Simulation summary

Q: What does PBEsol on r2SCAN geometries give for Ir migration by the interstitial mechanism in HfB2 (P6/mmm) (remark: not checked against measurements; may not be converged with the cell's size)?
A: The solution energy at the highest saddle point, relative to bulk Ir is 12.68 eV.